DFT results

Calculations on ZrFeCo4 (F-43m) with PBEsol+DMFT yield a largest lasting moment of a d shell in the paramagnet of 2.564 μB and a largest instantaneous moment of a d shell of 2.769 μB.
With GGA-PBEsol, we obtain for La4SnSe3 (I4/mmm) a density of states within about 0.2 eV of the Fermi level of 0.443 states/eV per atom.
Calculations on Ti4Ru5Al (P4/mmm) (-1.2% uniaxial strain along [100]) with SevenNet-l3i5 (machine-learned potential) yield a volume of 14.4 Å³ per atom.
With WC, we obtain for A15 V3Au a density of states within about 0.2 eV of the Fermi level of 1.782 states/eV per atom, a shear modulus (Hill average) of 71.64 GPa, a Young's modulus (Hill average) of 193.1 GPa, an elastic constant C11 of 379.0 GPa, an elastic constant C12 of 127.6 GPa and an elastic constant C44 of 48.26 GPa.
Calculations on C4Br2F6Te (C2/c) with SevenNet-0+D3(BJ) (machine-learned potential) yield an energy of formation of -0.78 eV per atom.
Calculations on Pb3CdSe4 (Amm2) (under 3 GPa pressure) with r2SCAN+rVV10 (remark: doubtful) yield an extinction coefficient at 589 nm of 1.727.
With HSE, we obtain for Cs2UO2Cl4 (C2/m) (+2.25% biaxial strain in the (001) plane, other dimensions held) a theoretical smallest direct gap of 4.214 eV.
Calculations on Hf4FeZn3 (P4/mmm) (spin polarization neglected) with GGA-PBEsol yield a density of states within about 0.4 eV of the Fermi level of 0.604 states/eV per atom and an energy relative to the ferromagnetic start of 49.68 meV per Fe atom.
Calculations on Si3Sb4 (P-43m) with PET-OMat-S (machine-learned potential) yield a volume of 28.6 Å³ per atom.
Calculations on Zn2Ga2N2SO (Pm) with MS1 yield a hole mass (harmonic mean over directions) of 0.402 m_e.
With GGA-PBEsol, we obtain for ScZn5 (P6/mmm) an energy of formation of -0.23 eV per atom.
With HSE, we obtain for MgCdCu2Te4 (I-4m2) a theoretical band gap of 0.00 eV.